[GGA-PBEsol] Ag3 Al4 Au1 S2 Te6 in P1, #1: average electron effective mass = 0.11 m0
[LDA] K2PtTeSe in C2/m (remark: doubtful): average electron effective mass = 0.41 m0
[r²SCAN+D3(BJ)] Hf2 In1 Pt2 Sb1 in I-42d, #122 (remark: doubtful): average electron effective mass = 0.75 m0
[LDA] SrCaNCl in R3m: average electron effective mass = 0.58 m0
[r²SCAN] Br1 F3 Fr6 H2 in Cm, #8: average electron effective mass = 0.42 m0
[OFR2] MgZn4S3Te2 in R3m: average electron effective mass = 0.16 m0
[mBEEF] Cd2 O4 Sn1 in C2/m, #12: average electron effective mass = 0.21 m0 [observed: Cd2 O4 Sn1 (phase not stated): electron mass = 0.25 m_e (film, degenerate n-type, highest value among samples, infrared plasma reflectivity)]
[N12] C4 Ge1 Si3 in Amm2, #38: average electron effective mass = 0.37 m0
[r²SCAN+D3(BJ)] Sn2ZnO3 in Pmmn: average electron effective mass = 0.40 m0
[HISS] Li2 O3 Pt1 in C2/m, #12: average electron effective mass = 1.30 m0
[HISS+SOC] F6 Ra1 Sn1 in R-3, #148: average electron effective mass = 0.56 m0
[SCAN] Br3 Ca3 Sb1 in Pm-3m, #221: average electron effective mass = 0.41 m0
[GGA-PBEsol] Bi2 Cs2 K2 Zn1 in R-3m, #166: average electron effective mass = 0.20 m0
[HISS] Ge1 Mg2 O6 Si1 in P2₁/c, #14: average electron effective mass = 0.51 m0
[v2-sregTM] LiCN in Pnma: average electron effective mass = 1.29 m0
[mTASK] Bi1 P4 S4 Sb3 in P1, #1: average electron effective mass = 0.39 m0
[LDA] Cd1 O6 Zn5 in Cm, #8: average electron effective mass = 0.08 m0
[r²SCAN+rVV10] Sb4TeSe5 in Cm (remark: doubtful: the gap is so narrow that the bands may be inverted): average electron effective mass = 0.41 m0
[LDA] Br2 Cl4 Cs2 Sn1 in I4/mmm, #139: average electron effective mass = 0.53 m0
[r²SCAN] Cd3 S3 Te2 Zn2 in I-4m2, #119: average electron effective mass = 0.13 m0
[GGA-PBEsol] Cd6 Se5 Te1 in P31m, #157: average electron effective mass = 0.05 m0
[r²SCAN] Ga2Al8P4Sb5As in C2: average electron effective mass = 0.24 m0
[GGA-PBEsol] La2PbSnO6 in R3: average electron effective mass = 1.58 m0
[PBEsol+D3] Br5 In1 K4 in I4/m, #87: average electron effective mass = 0.51 m0
[SOGGA] Ba4 S1 Se3 in R-3m, #166: average electron effective mass = 0.41 m0
[GGA-PBEsol] Ca4Al3GaAs4O4 in Cm: average electron effective mass = 0.31 m0
[mBJ] Ag2 Ga2 Se1 Te3 in C2, #5: average electron effective mass = 0.14 m0
[HSE] Cd1 Cs2 Ge1 O3 S1 in P1, #1: average electron effective mass = 0.36 m0
[r²SCAN+D3(BJ)] Ag2 O6 Te1 Zn2 in C2/m, #12: average electron effective mass = 0.46 m0
[GGA-PBEsol] Ag1 Ba1 S2 Sc1 Se1 in Cmcm, #63: average electron effective mass = 0.91 m0
[r²SCAN] Cl2 I4 Rb2 Zr1 in C2/m, #12 (remark: doubtful): average electron effective mass = 1.62 m0
[r²SCAN] Cu2 Ga4 P2 S1 Se3 in C2, #5: average electron effective mass = 0.12 m0